Computed values

Crystal	Symmetry	Functional	Result
CaHf2MnSe6	#19	r²SCAN	average volume per atom 24.6 A^3/atom
SrCo2NbN3	P4/nmm	r²SCAN	E_f -0.59 eV per atom
BaCrH6Ru	#9	r²SCAN	maximal altermagnetic spin-splitting energy 0.74 eV; average altermagnetic spin splitting 0.150 eV; altermagnetic (AM) stabilisation energy ΔE = min(E_non-AM) − min(E_AM) 5.6 meV per magnetic atom
HfTa2W4	#194	r²SCAN	ρ_calc 16.91 g/cc; decomposition energy ΔE_d (compound minus competing phases) 374 meV per atom; atomization energy per atom 7.49 eV per atom; density of states at the Fermi energy 1.01 per eV per atom
Li5Mn2O8	Pm	r2SCAN+U	calculated energy band gap 0.00 eV
KPtTl	#216	r²SCAN	net magnetic moment μ 0.00 μB per atom
GaO8TaTi2	#10	r2SCANh	calculated direct gap E_g^dir 3.55 eV; ρ_calc 6.18 g/cc
S8Sb2Ti3	#166	HSE06+D3	calculated energy band gap 0.86 eV
RuOs2O6	P42/mnm	r²SCAN	ρ_calc 10.08 g/cc; decomposition energy ΔE_d (compound minus competing phases) -2 meV per atom; atomization energy per atom 5.52 eV per atom; density of states at the Fermi energy 0.38 per eV per atom
Al3Mn(110)	#221	r²SCAN	work function φ 4.16 eV
BBe2NO6	#1	r²SCAN	E_f -1.95 eV per atom
B4Ru	#137	HSE	calculated direct gap E_g^dir 2.51 eV; calculated band gap including spin-orbit coupling 2.38 eV